PBEsol on HSE06 geometries predicts that the complex formed by gallium replacing aluminum and fluorine replacing oxygen (GaAl–FO) in corundum (Al2O3) (charge 0, spin 1/2, about C1 symmetry, nucleus: O with 3 Al at 1.82 to 1.92 Å and 1 Ga at 1.94 Å, 1.94 Å from the atom with the most spin) (remark: this charge is never the stable one) has an a_iso(¹⁷O) of -114 MHz, an anisotropic ¹⁷O hyperfine coupling constant b (A∥ = a + 2b) of -14.2 MHz, an e²qQ/h for ¹⁷O of 1.98 MHz and a Voronoi spin population of the atom of 0.095 electrons.

HSE06 gives the complex formed by a copper interstitial and zirconium replacing silicon (Cu_{i}–Zr_{Si}) in α-quartz SiO2 (charge +2, spin 1/2, about C1 symmetry, nucleus: O with 2 Si at 1.68 Å and 1 Cu at 1.92 Å, 1.92 Å from the atom with the most spin) an a_iso(¹⁷O) of -29.5 MHz, an anisotropic ¹⁷O hyperfine coupling constant b (A∥ = a + 2b) of -8.64 MHz, an e²qQ/h for ¹⁷O of 5.28 MHz, a ηQ of 0.51, a Voronoi spin population of the atom of 0.043 electrons and a s-orbital spin population in the atom's PAW sphere of 0.004 electrons.

PBEsol on HSE06 geometries predicts that rhodium replacing zirconium (RhZr) in monoclinic ZrO2 (charge 0, spin 1/2, about C1 symmetry, nucleus: O with 1 Rh at 1.90 Å and 2 Zr at 2.10 to 2.19 Å, 1.9 Å from the atom with the most spin) has an a_iso(¹⁷O) of -6.67 MHz, an anisotropic ¹⁷O hyperfine coupling constant b (A∥ = a + 2b) of -22.4 MHz, an e²qQ/h for ¹⁷O of -4.76 MHz and a Voronoi spin population of the atom of 0.147 electrons.

DD-PBE0 on HSE06 geometries predicts that Li on Ga's site next to Zn on Ga's site in beta-Ga2O3 [C2/m] (charge 0, spin 1/2, on the Ga site with 4 O at a mean 1.84 Å and the Ga site with 4 O at a mean 1.84 Å, about C1 symmetry, nucleus: O with 2 Ga at 1.87 to 1.98 Å and 1 Li at 1.93 Å, with the most spin) has an a_iso(¹⁷O) of -80.1 MHz, an anisotropic ¹⁷O hyperfine coupling constant b (A∥ = a + 2b) of -105 MHz, an e²qQ/h for ¹⁷O of -8.94 MHz and a Voronoi spin population of the atom of 0.663 electrons.

DD-PBE0 on HSE06 geometries gives the complex formed by nitrogen replacing oxygen and aluminum replacing germanium (NO–AlGe) in α-quartz GeO2 [P3121] (charge +1, spin 1/2, about C1 symmetry, nucleus: O with 2 Ge at 1.72 to 1.75 Å, 3.0 Å from the atom with the most spin) an a_iso(¹⁷O) of -3.83 MHz, an anisotropic ¹⁷O hyperfine coupling constant b (A∥ = a + 2b) of -2.34 MHz, an e²qQ/h for ¹⁷O of -8.19 MHz and a Voronoi spin population of the atom of 0.011 electrons.

DD-PBE0 on HSE06 geometries predicts that Ga on Hf's site next to Y on Hf's site in HfZrO4 [Pc] (polar orthorhombic phase, Hf and Zr in alternate (001) planes, charge -1, spin 1/2, about C1 symmetry, nucleus: O with 1 Hf at 2.05 Å, 1 Ga at 2.10 Å, 1 Zr at 2.19 Å and 1 O at 2.33 Å, 2.33 Å from the atom with the most spin) (remark: a lower, rearranged state exists) has an a_iso(¹⁷O) of -49.7 MHz, an anisotropic ¹⁷O hyperfine coupling constant b (A∥ = a + 2b) of -47.8 MHz, an e²qQ/h for ¹⁷O of -4.13 MHz and a Voronoi spin population of the atom of 0.292 electrons.

r²SCAN on HSE06 geometries gives interstitial Rh in monoclinic HfO2 [P21/c] (charge +2, spin 1/2, about Ci symmetry, nucleus: O with 3 Hf at 2.04 to 2.12 Å, 4.99 Å from the atom with the most spin, mean of 2 alike) (remark: in a test radical the isotropic part was over 25% off the all-electron value) an a_iso(¹⁷O) of -1.37 MHz and an anisotropic ¹⁷O hyperfine coupling constant b (A∥ = a + 2b) of -0.81 MHz.

DD-PBE0 on HSE06 geometries gives the complex formed by nitrogen replacing oxygen and germanium replacing yttrium (NO–GeY) in cubic Y2O3 [Ia-3] (charge +1, spin 1/2, on the Y site with 6 O at a mean 2.28 Å, about C1 symmetry, nucleus: O with 3 Y at 2.18 to 2.22 Å, 2.75 Å from the atom with the most spin) an a_iso(¹⁷O) of -18.6 MHz, an anisotropic ¹⁷O hyperfine coupling constant b (A∥ = a + 2b) of -11.9 MHz, an e²qQ/h for ¹⁷O of -1.06 MHz and a Voronoi spin population of the atom of 0.070 electrons.

r²SCAN on HSE06 geometries gives zinc replacing titanium (ZnTi) in tetragonal SrTiO3 [I4/mcm] (charge -1, spin 1/2, about C1 symmetry, nucleus: O with 2 Ti at 1.89 to 2.08 Å and 3 Sr at 2.70 to 2.79 Å, 5.1 Å from the atom with the most spin) (remark: this charge is never the stable one; some of the distortion may be the host's own; in a test radical the isotropic part was over 25% off the all-electron value) an a_iso(¹⁷O) of -8.74 MHz and an anisotropic ¹⁷O hyperfine coupling constant b (A∥ = a + 2b) of -8.14 MHz.

HSE06 gives the complex formed by nitrogen replacing oxygen and nitrogen replacing oxygen (NO–NO) in InGaZnO4 [P2/m] (Ga and Zn ordered in rows, charge +1, spin 1/2, on the O site with 2 Ga and 2 Zn at a mean 1.99 Å and the O site with 2 Ga and 2 Zn at a mean 1.99 Å, about C2h symmetry, nucleus: O with 2 Ga at 1.87 to 1.93 Å and 2 Zn at 1.98 to 2.25 Å, 2.83 Å from the atom with the most spin, mean of 4 alike) an a_iso(¹⁷O) of 2.33 MHz, an anisotropic ¹⁷O hyperfine coupling constant b (A∥ = a + 2b) of -1.68 MHz, an e²qQ/h for ¹⁷O of -4.20 MHz, a ηQ of 0.87, a Voronoi spin population of the atom of 0.007 electrons and a Np↑ − Np↓ in the atom's PAW sphere of 0.006 electrons.

DD-PBE0 on HSE06 geometries gives the complex formed by nitrogen replacing oxygen and silver replacing zinc (NO–AgZn) in ZnO (charge 0, spin 1, about C1 symmetry, nucleus: O with 3 Zn at 1.93 to 1.94 Å and 1 Ag at 2.25 Å, 3.44 Å from the atom with the most spin) (remark: the ground state is unsure) an a_iso(¹⁷O) of -6.31 MHz, an anisotropic ¹⁷O hyperfine coupling constant b (A∥ = a + 2b) of -4.34 MHz, an e²qQ/h for ¹⁷O of 1.08 MHz and a Voronoi spin population of the atom of 0.054 electrons.